Q: What does HISS give for InSbSe3 (Cmc21)?
A: The mean electron effective mass is 0.27 electron masses.

Q: What does hybrid DFT (HSE06) give for the (100) facet of tetragonal BiIn3Te4 (I4/mmm, No. 139) (thickness t = 9.4 Å)?
A: The density of states within about 0.2 eV of the Fermi level is 0.486 states/eV per atom.

Task: estimate the DFT (LDA) result for the (10-10) surface of Cd6S2Se3Te (P31m) (6.4 Å film).
Answer: ionization potential 6.01 eV

Task: estimate the DFT (r2SCAN) result for a Ga-for-Ge substitution (site 3 of 5) in trigonal Sn6Ge5Si5 (P3m1, No. 156) (site fraction 1/15).
Answer: lattice constant a 4.183 Å, lattice constant c 27.68 Å, mean distance from the doped site to its 4 nearest neighbours 2.589 Å and change in volume per atom -0.132 %

Task: estimate the HISS result for the (010) surface of MgPb2SSe2 (Imm2) (11.8 Å film).
Answer: electron affinity 3.10 eV

Task: estimate the DFT (LDA) result for tetragonal CuPt4 (I4/m, No. 87).
Answer: density of states within about 0.2 eV of the Fermi level 1.289 states/eV per atom

Task: estimate the DFT (r2SCAN) result for orthorhombic Al8Cu2Ni2W3Ru (Fmmm, No. 69).
Answer: formation energy -0.23 eV per atom

Q: What does hybrid DFT (HSE06) give for the (100) surface of Ti2Nb5Mo (I4/mmm) (4.6 Å film)?
A: The work function is 4.34 eV.

Q: What does TASK give for a neutral N vacancy in cubic NiSrK2N6O12 (Fm-3, No. 202) (calculated in a cell of 44 atoms)?
A: The net spin moment of the cell is 5 μB and the largest spin moment on one atom is 1.496 μB.

Q: What does optB88-vdW give for the (100) surface of LaRh2P2 (I4/mmm) (6.2 Å film) (remark: doubtful: it includes the strain energy of another functional's geometry)?
A: The surface energy is 1.62 J/m².

Q: What does hybrid DFT (HSE06) give for the (010) facet of orthorhombic SnCdTlKTe4 (I222, No. 23) (thickness t = 12.6 Å)?
A: The computed band gap is 2.04 eV.

Q: What does DFT (r2SCAN) give for the (001) facet of orthorhombic NiBaSi (Cmce, No. 64) (thickness t = 11.3 Å)?
A: The computed band gap is 0.00 eV.

Q: What does DFT (r2SCAN) give for Te substituting for As (site 3 of 3) in Al6As5Sb (P-4m2) (1 in 20)?
A: The lattice constant a is 4.092 Å, the lattice constant c is 17.27 Å, the mean distance from the doped site to its 4 nearest neighbours is 2.702 Å and the change in volume per atom is 0.842 %.

Task: estimate the DFT (r2SCAN) result for a Pb-for-Ge substitution in tetragonal Al4Pt3Sr2Ge (P-4m2, No. 115) (site fraction 1/4).
Answer: substitution energy 0.80 eV

Q: What does DFT (r2SCAN) give for a Co-for-Ni substitution (next to 3 Al, 1 Cu, 3 Ni and 4 Ti) in trigonal Al2CuNi3Ti2 (P3m1, No. 156) (site fraction 1/12)?
A: The density of states within about 0.4 eV of the Fermi level is 0.545 states/eV per atom.

Task: estimate the r²SCAN+rVV10 result for Fe substituting for Cu in Cu2ZnSiSe4 (Pmn21) (1 in 8).
Answer: net spin moment of the cell 3 μB and largest spin moment on one atom 2.693 μB

Q: What does hybrid DFT (HSE06) give for the (001) surface of Al2O3 (C2/c) (11.6 Å film)?
A: The surface energy is 1.50 J/m².
In the lab, Al2O3 (phase not stated) shows a mean surface energy of 0.905 J/m² (polycrystal).

Task: estimate the DFT-PBEsol result for the (010) facet of monoclinic GaCuSTe (Cc, No. 9) (thickness t = 8.0 Å).
Answer: electron affinity 3.94 eV

Task: estimate the DSH+SOC result for neutral antisite Sn on the Hf sublattice (next to 3 S and 3 Se) in trigonal SnHf2S4Se2 (P3m1, No. 156) (calculated in a cell of 36 atoms).
Answer: computed widest gap near the Fermi level 0.516 eV and computed gap between filled and empty levels 0.516 eV

Q: What does DFT (r2SCAN) give for a Sn-for-Bi substitution (site 1 of 3) in monoclinic La6SbBi5 (C2/m, No. 12) (site fraction 1/15)?
A: The substitution energy is 1.30 eV.

Q: What does HISS give for the (11-20) facet of rhombohedral Cu2NiBa (R-3m, No. 166) (thickness t = 6.2 Å)?
A: The density of states within about 0.2 eV of the Fermi level is 0.453 states/eV per atom.

Q: What does DFT (r2SCAN) give for a neutral Ag vacancy in CaLa2Ag6 (P6/mmm) (27-atom cell)?
A: The density of states within about 0.4 eV of the Fermi level is 0.673 states/eV per atom.

Task: estimate the DFT (r2SCAN) result for the (010) surface of Pb4SnS4Se (Cm) (8.4 Å film).
Answer: electron affinity 3.18 eV

Q: What does hybrid DFT (HSE06) give for orthorhombic Al5GaLa2 (Amm2, No. 38)?
A: The formation energy is -0.56 eV per atom.

Task: estimate the DFT (r2SCAN) result for a Sn-for-Ti substitution in L12 titanium trialuminide (site fraction 1/8).
Answer: substitution energy 3.58 eV

Task: estimate the hybrid DFT (HSE06) result for a (10-10) slab of Na3Ba3As2Bi (thickness: approx. 7 Å, indexing: ordered cell, substitution: Ca for outermost Ba).
Answer: electron affinity 2.61 eV

Q: What does PET-MAD-S 1.6 (machine-learned potential) give for orthorhombic In3AgAu2Y2Ca (Imm2, No. 44)?
A: The volume is 23.1 Å³ per atom.

Task: estimate the DFT-PBEsol result for the (110) surface of BaSrPdAg (F-43m) (8.1 Å film).
Answer: density of states within about 0.2 eV of the Fermi level 0.644 states/eV per atom

Task: estimate the PET-MAD-S 1.6 (machine-learned potential) result for monoclinic Ga2InAlCu2Ag2Se4Te4 (C2, No. 5).
Answer: formation energy -0.46 eV per atom

Task: estimate the optB88-vdW result for the (11-20) surface of PtPd3 (P-6m2) (8.2 Å film).
Answer: work function 5.05 eV

Task: estimate the HSEsol result for a neutral Ir vacancy (next to 10 Ir and 2 Nb) in tetragonal Ir8Nb (I4/mmm, No. 139) (calculated in a cell of 27 atoms).
Answer: density of states within about 0.4 eV of the Fermi level 0.718 states/eV per atom

Q: What does hybrid DFT (HSE06) give for neutral antisite Al on the Ti sublattice in tetragonal Al5W2Ti (P4/mmm, No. 123) (calculated in a cell of 32 atoms)?
A: The density of states within about 0.4 eV of the Fermi level is 0.414 states/eV per atom.